{"compound": "Ta(110) with 4.9×10¹⁴ Cl/cm² on its terrace", "system": "etch step *TaCl3 + *Cl → TaCl4(g) (the Ta is an adatom, and takes Cl from the terrace), lateral cell area of 1.23 nm²", "method": "rev-vdW-DF2//r2SCAN+rVV10", "remark": "not checked against measurements; a higher saddle may lie on the way; the open-shell product is less sure", "overall barrier including desorption (largest rise from any state to a later one) [eV]": 4.35}
{"compound": "Cl-terminated Si0.5Ge0.5(100)-(2×1) (one Cl per dimer atom)", "system": "surface Cl atom (bonded to Ge; 0.1 Å below the surface's top heavy atom; one of 4 alike)", "method": "HSE06 ΔSCF on r2SCAN+rVV10 geometries", "remark": "one random arrangement of the alloy", "EB(Cl 2p3/2) (E_vac = 0, calibrated to one experimental line) [eV]": 204.19}